DFT results

1. non-crystalline HfO₂ with 6.7 surface OH groups per square nanometer, reaction [C7H5O2]* + Hf(NMe2)4 → NMe2* + [C7H5O2]Hf(NMe2)3* (Hf(NMe2)4 = tetrakis(dimethylamido)hafnium) at a full inhibitor layer of benzoic acid (bound by PhCOOH + OH* → C7H5O2* + H2O; 5.0 per nm²), less one molecule per cell,, in-plane cell area 1.19 nm², pressure of the gas 10 Pa: transition-state theory on rev-vdW-DF2//r2SCAN+rVV10 (remark: not checked against measurements; from a constrained structure, not a true saddle; one patch of a glass that a learned potential made; with estimated vibrations) log10 of the first-order rate constant for reaction of the adsorbed species, in s⁻¹, at 250 °C -31.4
2. clean Cu(111), reaction [C8H20NSi]* + Ru(EtCp)2 → EtCp* + [C8H20NSi]Ru(EtCp)* (Ru(EtCp)2 = bis(ethylcyclopentadienyl)ruthenium) at a full inhibitor layer of butyl(dimethylamino)dimethylsilane (bound by SiMe2(nBu)(NMe2) → SiC8H20N* + ½ H2; 1.3 per nm²), less one molecule per cell,, in-plane cell area 1.48 nm², pressure of the gas 10 Pa: transition-state theory on rev-vdW-DF2//r2SCAN+rVV10 (remark: not checked against measurements; from a constrained structure, not a true saddle; with estimated vibrations) log10 of the first-order rate constant for reaction of the adsorbed species, in s⁻¹, at 250 °C -29.5
3. amorphous SiO2 with 4.1 OH per nm², reaction Mo(CO)6 → Mo(CO)5* + CO at a full inhibitor layer of octylphosphonic acid (bound by OctPO3H2 + OH* → PC8H18O3* + H2O; 4.1 per nm²), 1.45 nm² cell, gas at 10 Pa: transition-state theory on HSE06-D3(BJ)//r2SCAN+rVV10 (remark: not checked against measurements; from a constrained structure, not a true saddle; one patch of a glass that a learned potential made; the slab has a lower form; with estimated vibrations) log10 of the first-order rate constant for reaction of the adsorbed species, in s⁻¹, at 250 °C -49.7
4. ruthenium (0001) surface with an ordered (2×2) oxygen adlayer in hcp hollows at 1/4 monolayer coverage, reaction HfCp(NMe2)3 → Hf(C5H5)(NMe2)2* + NMe2* (HfCp(NMe2)3 = (cyclopentadienyl)tris(dimethylamido)hafnium), in-plane cell area 1.01 nm², pressure of the gas 10 Pa: transition-state theory on optB88-vdW//r2SCAN+rVV10 (remark: r2SCAN+rVV10 missed its lab check on sticking probabilities; crowded by its periodic images; the adsorbed molecule has a nearly broken bond) log10 of the first-order rate constant for reaction of the adsorbed species, in s⁻¹, at 250 °C 9.0
5. clean W(110), reaction [C8H18O3P]* + MoCl5 → Cl* + [C8H18O3P]MoCl4* at a full inhibitor layer of octylphosphonic acid (bound by OctPO3H2 → PC8H18O3* + ½ H2; 5.4 per nm²), less one molecule per cell,, in-plane cell area 1.48 nm², pressure of the gas 10 Pa: transition-state theory on rev-vdW-DF2//r2SCAN+rVV10 (remark: not checked against measurements; from a constrained structure, not a true saddle; the adsorbed precursor is ionized, so this holds only at about one per cell; the reference layer relaxed to a lower form; with estimated vibrations) log10 of the first-order rate constant for reaction of the adsorbed species, in s⁻¹, at 400 °C 10.9, log10 of the forward rate per site in s⁻¹ at 400 °C, ignoring the reverse reaction 4.1
6. clean Mo(110), reaction MoCl5 → MoCl4* + Cl* at a full inhibitor layer of octylphosphonic acid (bound by OctPO3H2 → PC8H18O3* + ½ H2; 5.9 per nm²), less one molecule per cell,, in-plane cell area 1.54 nm², pressure of the gas 10 Pa: transition-state theory on optB88-vdW//r2SCAN+rVV10 (remark: not checked against measurements; each molecule is taken to wait as the bound ion; from a constrained structure, not a true saddle; the adsorbed precursor is ionized, so this holds only at about one per cell; the reference layer relaxed to a lower form; the top may be a constrained point on the way into the layer; with estimated vibrations) log10 of the first-order rate constant for reaction of the adsorbed species, in s⁻¹, at 400 °C -6.7
7. β-Si₃N₄(0001) surface terminated with 6.0 OH nm⁻² and 6.0 NH nm⁻², reaction N-H* + Ru(C6H6)(chd) → N-Ru(C6H6)(chd·H)* (Ru(C6H6)(chd) = (benzene)(1,3-cyclohexadiene)ruthenium), in-plane cell area 1.50 nm², pressure of the gas 10 Pa: transition-state theory on optB88-vdW//r2SCAN+rVV10 (remark: r2SCAN+rVV10 missed its lab check on sticking probabilities; a higher saddle may lie on the way; a lower path may exist; a spin crossing wasn't calculated; other bonds change too; the saddle may be that of another motion; the slab has a lower form; with estimated vibrations) log10 of the first-order rate constant for reaction of the adsorbed species, in s⁻¹, at 250 °C -17.1
8. bare TiN(100), reaction [C4H9S]* + ZrCp(NMe2)3 → NMe2* + [C4H9S]Zr(C5H5)(NMe2)2 (ZrCp(NMe2)3 = (cyclopentadienyl)tris(dimethylamido)zirconium) at a full inhibitor layer of butanethiol (bound by BuSH → C4H9S* + ½ H2; 5.6 per nm²), 1.78 nm² cell, gas at 10 Pa: transition-state theory on rev-vdW-DF2//r2SCAN+rVV10 (remark: not checked against measurements; a structure isn't fully relaxed; from a constrained structure, not a true saddle; the reference layer relaxed to a lower form; with estimated vibrations) log10 of the first-order rate constant for reaction of the adsorbed species, in s⁻¹, at 250 °C -67.2
9. a-Al₂O₃ (7.2 OH/nm²) bearing O-Ru(EtCp)* formed by O-H* + Ru(EtCp)(NC4H4) → O-Ru(EtCp)* + C4H4NH, reaction Ru(EtCp)* + H2 → RuH* + EtCpH, in-plane cell area 1.11 nm², pressure of the gas 10 Pa: transition-state theory on rev-vdW-DF2//r2SCAN+rVV10 (remark: not checked against measurements; from a constrained structure, not a true saddle; one patch of a glass that a learned potential made; the precursor's own reaction is doubtful; the reference surface relaxed to a lower form; the slab has a lower form; with estimated vibrations) log10 of the first-order rate constant for reaction of the adsorbed species, in s⁻¹, at 250 °C 4.6